{"compound": "transition state for gas-phase ligand exchange between TiCl4 and SiH2I2 to give TiCl3I and SiH2ClI", "system": "on the singlet potential energy surface", "method": "ωB97X-D3(BJ)", "Si-Cl distance (forming bond) [Å]": 2.28, "Si-Cl Mayer bond order (forming bond)": 0.70}
{"compound": "transition state for gas-phase ligand exchange between ZrCl4 and Si2H6 to give ZrHCl3 and SiH3SiH2Cl", "system": "on the singlet potential energy surface", "method": "ωB97X-D3(BJ)", "Si-Cl distance (forming bond) [Å]": 2.28, "Si-Cl Mayer bond order (forming bond)": 0.71}
{"compound": "complex of SiH(CH3)3 with AlH2Cl formed when SiCl(CH3)3 and AlH3 exchange ligands in the gas phase", "system": "singlet state", "method": "ωB97X-D3(BJ)", "Si-Cl distance (bond that the reaction breaks) [Å]": 3.63, "Si-Cl Mayer bond order (bond that the reaction breaks)": 0.03, "Al-H distance (bond that the reaction breaks) [Å]": 1.85, "Al-H Mayer bond order (bond that the reaction breaks)": 0.25, "Si-H distance (bond that the reaction forms) [Å]": 1.53, "Si-H Mayer bond order (bond that the reaction forms)": 0.67}
{"compound": "gaseous SiCl3(StBu)", "system": "name: (tert-butanethiolato)trichlorosilane", "method": "ωB97X-D3(BJ)", "Si-Cl distance (center to ligand) [Å]": 2.035, "Si-S distance [Å]": 2.084, "smallest Cl-Si-Cl angle [degrees]": 106, "largest Cl-Si-Cl angle [degrees]": 109, "smallest Cl-Si-S angle [degrees]": 105, "largest Cl-Si-S angle [degrees]": 115}
{"compound": "third transition state in the aqueous cleavage of the Si-Cl bond of SiCl3-Cl by water (helped by HF)", "system": "3 further explicit waters, etchant at 1 mol/L, associative path; at this point: Si-F breaks and 2 H transfers", "method": "B3LYP-D4/C-PCM", "Si-Cl distance (bond to the leaving group) [Å]": 2.179, "magnitude of the imaginary frequency [cm-1]": 130}
{"compound": "TS(GeCl4 + Si2H6 → GeCl3SiH3 + SiH3Cl, gas-phase silylation)", "system": "on the singlet potential energy surface", "method": "ωB97X-D3(BJ)", "Si-Cl distance (forming bond) [Å]": 2.51, "Si-Cl Mayer bond order (forming bond)": 0.47}
{"compound": "abstraction reaction SiCl4 + SiH3 → SiCl3 + SiH3Cl in the gas phase", "method": "ωB97X-D3(BJ)", "Si-Cl distance (reacting bond in the first reactant) [Å]": 2.02, "Si-Cl Mayer bond order (reacting bond in the first reactant)": 1.25, "Hirshfeld charge on the Si in the first reactant [e]": 0.34}
{"compound": "the first transition state in the aqueous cleavage of the Si-Cl bond of SiCl3-Cl by acid hydrolysis with H3O⁺", "system": "3 further explicit waters, etchant at 1 mol/L, associative path; at this point: Si-O forms", "method": "B3LYP-D4/C-PCM", "Si-Cl distance (bond to the leaving group) [Å]": 2.068, "magnitude of the imaginary frequency [cm-1]": 136, "Si-O distance (forming bond) [Å]": 2.239, "angle between the forming bond and the bond to the leaving group [degrees]": 84}
{"compound": "the gas-phase oxidative addition Ru(CO)4 + SiH2Cl2 → Ru(SiH2Cl)Cl(CO)4", "method": "ωB97X-D3(BJ)", "Si-Cl distance (broken bond, in the product) [Å]": 2.99, "Si-Cl Mayer bond order (broken bond, in the product)": 0.08, "Ru-Si distance (new bond in the product) [Å]": 2.41, "Ru-Si Mayer bond order (new bond in the product)": 0.76, "Ru-Cl distance (new bond in the product) [Å]": 2.40, "Ru-Cl Mayer bond order (new bond in the product)": 0.89}
{"compound": "transition state for gas-phase ligand exchange between BCl3 and SiH2Cl2 to give BHCl2 and SiHCl3", "system": "on the singlet potential energy surface", "method": "ωB97X-D3(BJ)", "Si-Cl distance (forming bond) [Å]": 2.39, "Si-Cl Mayer bond order (forming bond)": 0.55}
{"compound": "second transition state in the aqueous cleavage of the Si-Cl bond of SiH(SiH3)2-Cl (a cluster model of silicon after a halogen's etch) by water (helped by HF)", "system": "3 further explicit waters, etchant at 1 mol/L, associative path; at this point: Si-Cl breaks and 3 H transfers", "method": "B3LYP-D4/C-PCM", "Si-Cl distance (bond to the leaving group) [Å]": 2.774, "magnitude of the imaginary frequency [cm-1]": 468}
{"compound": "gaseous SiCl3(SH)", "method": "PBE0-D3(BJ)", "Si-Cl distance (centre to ligand) [Å]": 2.028, "Si-S distance (centre to ligand) [Å]": 2.105, "intrinsic atomic orbital charge on the central Si [e]": 1.05, "Bader charge on the central Si [e]": 2.88}
{"compound": "gas-phase transition state leading from MoOCl4 + Si(NH2)(OSiH3)3 to MoO(NH2)Cl3 + SiCl(OSiH3)3", "system": "singlet path; second reactant: a molecular model of an amino group on oxide; surface modeled: silicon oxynitride", "method": "ωB97X-D3(BJ)", "Si-Cl distance (forming bond) [Å]": 2.31, "Si-Cl Mayer bond order (forming bond)": 0.63}
{"compound": "the first transition state in the aqueous cleavage of the Si-Cl bond of SiCl3-Cl by HF", "system": "3 further explicit waters, etchant at 1 mol/L, associative path; at this point: Si-F forms and 2 H transfers", "method": "B3LYP-D4/C-PCM", "Si-Cl distance (bond to the leaving group) [Å]": 2.053, "magnitude of the imaginary frequency [cm-1]": 215, "Si-F distance (forming bond) [Å]": 2.384, "angle between the forming bond and the bond to the leaving group [degrees]": 80}
{"compound": "saddle point for the gas-phase WOF4 + SiH2Cl2 → W(SiH2ClO)ClF4 addition", "system": "on the singlet potential energy surface", "method": "ωB97X-D3(BJ)", "Si-Cl distance (breaking bond) [Å]": 2.40, "Si-Cl Mayer bond order (breaking bond)": 0.58, "W-Cl distance (forming bond) [Å]": 2.45, "W-Cl Mayer bond order (forming bond)": 0.66, "Si-O distance (forming bond) [Å]": 1.85, "Si-O Mayer bond order (forming bond)": 0.64}
{"compound": "gas-phase transition state leading from SiCl(CH3)3 + Si(NH2)(OSiH3)3 to Si(CH3)3(NH2) + SiCl(OSiH3)3", "system": "singlet path, step 1 of 2; second reactant: a molecular model of an amino group on oxide; surface modeled: silicon oxynitride", "method": "ωB97X-D3(BJ)", "Si-Cl distance (bond that the reaction breaks) [Å]": 2.43, "Si-Cl Mayer bond order (bond that the reaction breaks)": 0.61, "Si-N distance (bond that the reaction breaks) [Å]": 1.78, "Si-N Mayer bond order (bond that the reaction breaks)": 0.98, "Si-N distance (bond that the reaction forms) [Å]": 2.02, "Si-N Mayer bond order (bond that the reaction forms)": 0.65}
{"compound": "the intermediate in the aqueous cleavage of the Si-Cl bond of SiCl(OH)2-Cl by acid hydrolysis with H3O⁺", "system": "3 further explicit waters, etchant at 1 mol/L, associative path; at this point: adduct", "method": "B3LYP-D4/C-PCM", "Si-Cl distance (bond to the leaving group) [Å]": 2.101}
{"compound": "the gas-phase reaction SiCl3(CH2CH2CH3) + Si(OOH)(OSiH3)3 → Si(OSiH3)3(OOSiCl2(CH2CH2CH3)) + HCl", "system": "second reactant: a molecular model of a hydroperoxide; surface modeled: silica", "method": "ωB97X-D3(BJ)", "Si-Cl distance (reacting bond in the first reactant) [Å]": 2.04, "Si-Cl Mayer bond order (reacting bond in the first reactant)": 1.20, "Hirshfeld charge on the Si in the first reactant [e]": 0.36, "H-O distance (reacting bond in the second reactant) [Å]": 0.97, "H-O Mayer bond order (reacting bond in the second reactant)": 0.96}
{"compound": "transition state for gas-phase ligand exchange between HfCl4 and SiH2Cl2 to give HfHCl3 and SiHCl3", "system": "step 1 of the 2-step path with 2S+1 = 1", "method": "ωB97X-D3(BJ)", "Si-Cl distance (bond that the reaction forms) [Å]": 2.30, "Si-Cl Mayer bond order (bond that the reaction forms)": 0.74}
{"compound": "reactant-side complex (gas-phase oxidative addition, RhCl(CO) + SiH2Cl2 → Rh(SiH2Cl)Cl2(CO))", "system": "in the S = 1 spin state", "method": "ωB97X-D3(BJ)", "Si-Cl distance (bond that the reaction breaks) [Å]": 2.06, "Si-Cl Mayer bond order (bond that the reaction breaks)": 1.06, "Rh-Si distance (bond that the reaction forms) [Å]": 3.22, "Rh-Si Mayer bond order (bond that the reaction forms)": 0.03, "Rh-Cl distance (bond that the reaction forms) [Å]": 2.76, "Rh-Cl Mayer bond order (bond that the reaction forms)": 0.22}
{"compound": "the reactant complex of the gas-phase reaction WCl5 + SiH(OSiH3)3 → WHCl4 + SiCl(OSiH3)3", "system": "doublet; second reactant: a molecular model of a hydride; surface modeled: silica", "method": "ωB97X-D3(BJ)", "Si-Cl distance (bond that the reaction forms) [Å]": 3.24, "Si-Cl Mayer bond order (bond that the reaction forms)": 0.07}
{"compound": "the reactant complex of the gas-phase reaction SiCl3(CH2CH2CH3) + Si(OH)(OSiH3)3 → SiCl2(OH)(CH2CH2CH3) + SiCl(OSiH3)3", "system": "singlet; second reactant: a molecular model of a lone silanol; surface modeled: silica", "method": "ωB97X-D3(BJ)", "Si-Cl distance (bond that the reaction breaks) [Å]": 2.04, "Si-Cl Mayer bond order (bond that the reaction breaks)": 1.15, "Si-O distance (bond that the reaction breaks) [Å]": 1.64, "Si-O Mayer bond order (bond that the reaction breaks)": 1.26, "Si-O distance (bond that the reaction forms) [Å]": 3.56, "Si-O Mayer bond order (bond that the reaction forms)": 0.03}
{"compound": "aqueous Si(OSiH3)3-Cl", "system": "before any attack on the bond shown by the dash", "method": "B3LYP-D4/C-PCM", "Si-Cl distance (bond to the leaving group) [Å]": 2.071}
{"compound": "transition state for gas-phase ligand exchange between HfCl4 and Si2H6 to give HfHCl3 and SiH3SiH2Cl", "system": "on the singlet potential energy surface", "method": "ωB97X-D3(BJ)", "Si-Cl distance (forming bond) [Å]": 2.27, "Si-Cl Mayer bond order (forming bond)": 0.73}
{"compound": "gaseous SiCl4(SMe2)", "method": "PBE0-D3(BJ)", "Si-Cl distance (centre to ligand) [Å]": 2.027, "Si-S distance (centre to ligand) [Å]": 3.868, "intrinsic atomic orbital charge on the central Si [e]": 1.13, "Bader charge on the central Si [e]": 2.96}
{"compound": "transition structure for the gas-phase insertion reaction between SiCl4 and SiH2 to give SiH2ClSiCl3", "system": "on the singlet potential energy surface", "method": "ωB97X-D3(BJ)", "Si-Cl distance (breaking bond) [Å]": 2.11, "Si-Cl Mayer bond order (breaking bond)": 0.96, "Si-Si distance (forming bond) [Å]": 2.80, "Si-Si Mayer bond order (forming bond)": 0.37, "Si-Cl distance (forming bond) [Å]": 2.45, "Si-Cl Mayer bond order (forming bond)": 0.47}
{"compound": "homogeneous gas reaction in which SiCl4 and Al(CH3)3 swap ligands to yield SiCl3CH3 and Al(CH3)2Cl", "method": "ωB97X-D3(BJ)", "Si-Cl distance (reacting bond in the first reactant) [Å]": 2.02, "Si-Cl Mayer bond order (reacting bond in the first reactant)": 1.25, "Hirshfeld charge on the Si in the first reactant [e]": 0.34, "Al-C distance (reacting bond in the second reactant) [Å]": 1.96, "Al-C Mayer bond order (reacting bond in the second reactant)": 1.05, "Hirshfeld charge on the Al in the second reactant [e]": 0.59}
{"compound": "gas-phase transition state leading from SiCl3(CH2CH2CH3) + Si(OH)(OSiH3)3 to SiCl2(OH)(CH2CH2CH3) + SiCl(OSiH3)3", "system": "singlet path; second reactant: a molecular model of a lone silanol; surface modeled: silica", "method": "ωB97X-D3(BJ)", "Si-Cl distance (forming bond) [Å]": 2.34, "Si-Cl Mayer bond order (forming bond)": 0.65}
{"compound": "homogeneous gas-phase protolytic reaction between Si(CH3)4 and HCl producing SiCl(CH3)3 and CH4", "method": "ωB97X-D3(BJ)", "Si-Cl distance (new bond in the first product) [Å]": 2.08, "Si-Cl Mayer bond order (new bond in the first product)": 1.09, "Hirshfeld charge on the Si in the first product [e]": 0.39, "H-C distance (new bond in the second product) [Å]": 1.10, "H-C Mayer bond order (new bond in the second product)": 1.00}
{"compound": "the gas-phase protolysis SiCl4 + HN(CH3)2 → SiCl3N(CH3)2 + HCl", "method": "ωB97X-D3(BJ)", "Si-Cl distance (reacting bond in the first reactant) [Å]": 2.02, "Si-Cl Mayer bond order (reacting bond in the first reactant)": 1.25, "Hirshfeld charge on the Si in the first reactant [e]": 0.34, "H-N distance (reacting bond in the second reactant) [Å]": 1.01, "H-N Mayer bond order (reacting bond in the second reactant)": 0.98}
{"compound": "gaseous SiCl3(NiPr2)⁺", "system": "doublet, cation of: trichloro(diisopropylamino)silane", "method": "ωB97X-D3(BJ)", "Si-Cl distance (center to ligand) [Å]": 1.993, "Si-N distance [Å]": 1.822, "smallest Cl-Si-Cl angle [degrees]": 111, "largest Cl-Si-Cl angle [degrees]": 114, "smallest Cl-Si-N angle [degrees]": 103, "largest Cl-Si-N angle [degrees]": 113}
{"compound": "post-reaction complex of the silylation MoCl4 + Si2H6 → Mo(SiH3)Cl3 + SiH3Cl in the gas phase", "system": "in the S = 1 spin state", "method": "ωB97X-D3(BJ)", "Si-Cl distance (bond that the reaction forms) [Å]": 2.10, "Si-Cl Mayer bond order (bond that the reaction forms)": 0.94}